Calculated properties

crystal  system  theory  remark  result
W(110)/a-HfO2/W(110) stack with 6.2 extra O atoms per nm²  O atom (bonded to 2 W at 2.14 to 2.15 Å and 2 Hf at 2.26 to 2.40 Å; 3.1 Å from the defect's centre; 1.5 Å into the amorphous HfO2 from the electrode's outer plane) at N on O's site (1.3 Å outside the electrode's outer plane) in a stack  PBEsol ΔSCF on r2SCAN geometries  atoms' shifts narrowly missed their lab check; one small model of the interface; the stack has a lower, rebuilt form; the oxide's binding energies are probably too high  O 1s BE (vs. EF, calibrated to one measured line) 531.10 eV
amorphous SiO2 surface at a coverage of 4.1 F atoms per nm²  O atom (bonded to C and Hf, and to Si of the surface) of intact adsorbed Hf(OMe)4, at a coverage of 0.69/nm²  PBEsol ΔSCF on r2SCAN+rVV10 geometries  its lab check passed, but had no case like this; one small patch, and a learned potential made the glass; the surface is metastable, as it has a lower form; at best metastable, as a reacted form is lower  O 1s core-level binding energy (CLBE, from the surface's pre-adsorption vacuum level, aligned to one measured peak) 539.07 eV; O 1s BE shift from the substrate signal 0.29 eV
pristine (001) facet of m-HfO2  surface O atom (bonded to 2 Hf; level with the adsorbate-free surface's top heavy atom) beside intact adsorbed iPrOH, at a coverage of 0.95/nm²  PBEsol ΔSCF on r2SCAN+rVV10 geometries  its lab check passed, but had no case like this; the surface is metastable, as it has a lower form; at best metastable, as a reacted form is lower; a bond of the surface opens  O 1s core-level binding energy (CLBE, from the surface's pre-adsorption vacuum level, aligned to one measured peak) 535.15 eV; O 1s BE shift from the substrate signal -1.03 eV
TiO2(001) (anatase, hydroxylated, terminal OH at 4.7 nm⁻²)  surface O atom (bonded to Ti, and to Zr of the adsorbate; accepting an H bond from O; 0.1 Å above the adsorbate-free surface's top heavy atom) beside reacted ZrCp(NMe2)3 (turned into C11H24N3Zr (with H from the slab, on O)), at a coverage of 0.78/nm²  PBEsol ΔSCF on r2SCAN+rVV10 geometries  its lab check passed, but had no case like this; the real surface's full reconstruction is left out; other products may be lower  O 1s core-level binding energy (CLBE, from the surface's pre-adsorption vacuum level, aligned to one measured peak) 535.29 eV; O 1s BE shift from the substrate signal -0.39 eV
hydroxylated (0001) surface of hexagonal La2O3 with 10.0 OH groups per nm²  surface O atom (bonded to H and 2 La, and to Zr of the adsorbate; 0.1 Å above the adsorbate-free surface's top heavy atom) beside the adsorbed product of the step O-H* + Zr(NMe2)4 → O-Zr(NMe2)3* + HNMe2, at a coverage of 0.83/nm²  r2SCAN ΔSCF on r2SCAN+rVV10 geometries  its lab check passed, but had no case like this; one of several forms of this termination; the surface is metastable, as it has a lower form; the product may have lower forms; a little less sure, as it converged slowly  O 1s core-level binding energy (CLBE, from the surface's pre-adsorption vacuum level, aligned to one measured peak) 534.75 eV
hydroxylated wurtzite ZnO(0001), with 5.6 bridging OH per nm²  surface O atom (bonded to Zn, and to C of the adsorbate; accepting an H bond from O; 0.6 Å above the adsorbate-free surface's top heavy atom) beside intact adsorbed acetylacetone (enol), coverage 0.92 per nm²  PBEsol ΔSCF on r2SCAN+rVV10 geometries  the slab has an unscreened polarization field; the slab's own field lowers the top's lines by roughly 0.2 eV against the substrate's; at best metastable, as a reacted form is lower; a bond of the surface opens  O 1s core-level binding energy (CLBE, from the surface's pre-adsorption vacuum level, aligned to one measured peak) 534.29 eV; O 1s BE shift from the substrate signal 0.77 eV
bare Cu(111) surface  O atom (bonded to C and Si; one of 3 alike) of intact adsorbed Si(OEt)4, at a coverage of 0.67/nm²  RPBE ΔSCF on r2SCAN+rVV10 geometries  its lab check passed, but had no case like this  O 1s binding energy (referenced to the Fermi level, calibrated to one measured line) 532.63 eV
F/Si(100)-(2×1) (1 ML, one F per dimer atom)  O atom (bonded to 2 Si of the surface; one of 2 alike) of reacted RuO4 (split into O2Ru (on Si) and 2 × O (on Si)), at a coverage of 0.85/nm²  PBEsol ΔSCF on r2SCAN+rVV10 geometries  its lab check passed, but had no case like this; other products may be lower  O 1s core-level binding energy (CLBE, from the surface's pre-adsorption vacuum level, aligned to one measured peak) 537.76 eV
amorphous Ta2O5 with 4.7 OH groups/nm²  surface O atom (bonded to Ta, and to Al of the adsorbate; 1.2 Å below the adsorbate-free surface's top heavy atom) beside the adsorbed product of the step O-H* + AlEt3 → O-AlEt2* + C2H6, at a coverage of 0.79/nm²  HSE06 ΔSCF on r2SCAN+rVV10 geometries  its lab check passed, but had no case like this; one small patch, and a learned potential made the glass; the surface is metastable, as it has a lower form; the product may have lower forms  O 1s core-level binding energy (CLBE, from the surface's pre-adsorption vacuum level, aligned to one measured peak) 534.62 eV; O 1s BE shift from the substrate signal -0.70 eV
Mo(110)/a-Al2O3/Mo(110) stack with 6.2 extra O atoms per nm²  O atom (bonded to 1 Al at 1.77 Å and 3 Mo at 2.08 to 2.22 Å; 3.2 Å from the defect's centre; 1.3 Å outside the electrode's outer plane) at C on O's site (0.9 Å outside the electrode's outer plane) in a stack  r2SCAN ΔSCF  atoms' shifts narrowly missed their lab check; one small model of the interface; the stack has a lower, rebuilt form; includes a wider rearrangement of the stack; atoms move off their sites; the oxide's binding energies are probably too high  O 1s BE (vs. EF, calibrated to one measured line) 531.18 eV
Ir(111)-(2×2) with 0.25 ML of O in fcc sites  O atom (bonded to Mo, and to Ir of the surface) of intact adsorbed MoOCl4, at a coverage of 0.98/nm²  PBEsol ΔSCF on r2SCAN+rVV10 geometries  its lab check passed, but had no case like this; at best metastable, as a reacted form is lower  O 1s binding energy (referenced to the Fermi level, calibrated to one measured line) 530.49 eV
amorphous InGaZnO4 with 6.9 OH per nm²  surface O atom (bonded to 2 Zn, and to Zr of the adsorbate; accepting an H bond from O; 1.7 Å below the adsorbate-free surface's top heavy atom) beside the adsorbed product of the step O-H* + O-Zr(NMe2)3* → (O)2Zr(NMe2)2* + HNMe2 (earlier: Zr(NMe2)4 binds at O-H and loses NMe2 as HNMe2), coverage 0.86 per nm²  PBEsol ΔSCF on r2SCAN+rVV10 geometries  its lab check passed, but had no case like this; one small patch, and a learned potential made the glass; the surface is metastable, as it has a lower form; the product may have lower forms  O 1s core-level binding energy (CLBE, from the surface's pre-adsorption vacuum level, aligned to one measured peak) 534.44 eV; O 1s BE shift from the substrate signal -0.20 eV
clean TiN(100) slab  O atom (bonded to C and Si, and to Ti of the surface; O-C 1.43 Å, O-Si 1.70 Å, O-surface Ti 2.21 Å) of intact adsorbed Si(OEt)4, at a coverage of 0.86/nm²  PBEsol ΔSCF on r2SCAN+rVV10 geometries  its lab check passed, but had no case like this; the hole is probably overscreened in this small cell  O 1s binding energy (referenced to the Fermi level, calibrated to one measured line) 533.41 eV
hydroxylated monoclinic ZrO2(-111), with 4.5 bridging OH per nm²  surface O atom (bonded to Zr, and to Hf of the adsorbate; accepting an H bond from O; 0.4 Å above the adsorbate-free surface's top heavy atom) beside the adsorbed product of the step O-Hf(NMe2)3* + H2O → O-Hf(NMe2)2(OH)* + HNMe2 (earlier: Hf(NMe2)4 binds at O-H and loses NMe2 as HNMe2), coverage 0.75 per nm²  r2SCAN ΔSCF on r2SCAN+rVV10 geometries  its lab check passed, but had no case like this; the product may have lower forms  O 1s core-level binding energy (CLBE, from the surface's pre-adsorption vacuum level, aligned to one measured peak) 534.59 eV; O 1s BE shift from the substrate signal -0.07 eV; O 1s core-level shift excluding final-state screening, relative to the same line of the substrate -0.18 eV; final-state term of ΔEB(O 1s) relative to the substrate peak 0.11 eV
bare β-Ga2O3 (010) surface  O atom (in CHO2; bonded to C, and to Ga of the surface; one of 2 alike) of reacted HCOOH (split into CHO2 (on Ga) and H (on O)), at a coverage of 0.73/nm²  r2SCAN ΔSCF on r2SCAN+rVV10 geometries  its lab check passed, but had no case like this; the surface is metastable, as it has a lower form; other products may be lower  O 1s core-level binding energy (CLBE, from the surface's pre-adsorption vacuum level, aligned to one measured peak) 538.90 eV; O 1s BE shift from the substrate signal 2.56 eV; O 1s core-level shift excluding final-state screening, relative to the same line of the substrate 1.51 eV; final-state term of ΔEB(O 1s) relative to the substrate peak 1.05 eV
hydroxyl-covered α-Al2O3(0001) bearing 5.1 bridging and 5.1 terminal OH per nm²  surface O atom (bonded to 2 H and Al; donating an H bond to O; 0.2 Å below the adsorbate-free surface's top heavy atom) beside intact adsorbed HfCl4, at a coverage of 0.73/nm²  r2SCAN ΔSCF on r2SCAN+rVV10 geometries  its lab check passed, but had no case like this; a bond of the surface opens  O 1s core-level binding energy (CLBE, from the surface's pre-adsorption vacuum level, aligned to one measured peak) 539.69 eV; O 1s BE shift from the substrate signal 3.17 eV; O 1s core-level shift excluding final-state screening, relative to the same line of the substrate 2.04 eV; final-state term of ΔEB(O 1s) relative to the substrate peak 1.13 eV
hydroxylated rutile SnO2(110), with 4.7 terminal OH and 4.7 bridging OH per nm²  surface O atom (bonded to H and Sn, and to Sn of the adsorbate; donating an H bond to O; 0.1 Å above the adsorbate-free surface's top heavy atom) beside the adsorbed product of the step (O)2Sn(NMe2)2* + H2O → (O)2Sn(NMe2)(OH)* + HNMe2 (earlier: Sn(NMe2)4 binds at O-H and loses NMe2 as HNMe2, then the grafted group loses NMe2 as HNMe2 to another O-H), coverage 0.78 per nm²  HSE06 ΔSCF on r2SCAN+rVV10 geometries  its lab check passed, but had no case like this; one NMe2 had taken a further hydrogen beforehand, which the equation doesn't show; the product may have lower forms  O 1s core-level binding energy (CLBE, from the surface's pre-adsorption vacuum level, aligned to one measured peak) 537.19 eV; O 1s BE shift from the substrate signal 1.16 eV
half-monolayer (2×1) phase of O in triply coordinated sites on Mo(110)  O atom (in C3H7O; bonded to C, and to 3 Mo of the surface) of reacted Ti(OiPr)4 (split into C9H21O3Ti (on Mo and O) and C3H7O (on Mo)), at a coverage of 0.55/nm²  r2SCAN ΔSCF on r2SCAN+rVV10 geometries  its lab check passed, but had no case like this; other products may be lower  O 1s binding energy (referenced to the Fermi level, calibrated to one measured line) 531.79 eV
bare θ-TaN(0001), ending in Ta  O atom (in C2H3O; bonded to C, and to 3 Ta of the surface) of reacted acetic acid (split into C2H3O (on Ta), O (on Ta) and H (on Ta)), at a coverage of 1.12/nm²  PBEsol ΔSCF on r2SCAN+rVV10 geometries  its lab check passed, but had no case like this; the surface is metastable, as it has a lower form; other products may be lower  O 1s binding energy (referenced to the Fermi level, calibrated to one measured line) 532.47 eV
bare Ta(110) surface  O atom (in C3H7O; bonded to C, and to 3 Ta of the surface) of reacted iPrOH (split into C3H7O (on Ta) and H (on Ta)), at a coverage of 0.81/nm²  PBEsol ΔSCF on r2SCAN+rVV10 geometries  other products may be lower  O 1s binding energy (referenced to the Fermi level, calibrated to one measured line) 532.34 eV
(2×1)-reconstructed Ge(100) surface with one Ge–SH and one Ge–H per dimer, all Ge–SH on the same side of the row  O atom (in ClMoO2; bonded to Mo; one of 2 alike) of the adsorbed product of the step S-H* + MoO2Cl2 → S-MoO2Cl* + HCl, at a coverage of 0.78/nm²  r2SCAN ΔSCF on r2SCAN+rVV10 geometries  its lab check passed, but had no case like this; the product may have lower forms; less sure, as electrons probably drifted into a level that the hole pulls down  O 1s core-level binding energy (CLBE, from the surface's pre-adsorption vacuum level, aligned to one measured peak) 535.55 eV
clean GaAs(110) slab  O atom (bonded to 2 H, and to Ga of the surface) of intact adsorbed H2O, at a coverage of 0.74/nm²  HSE06 ΔSCF on r2SCAN+rVV10 geometries  its lab check passed, but had no case like this  O 1s core-level binding energy (CLBE, from the surface's pre-adsorption vacuum level, aligned to one measured peak) 538.57 eV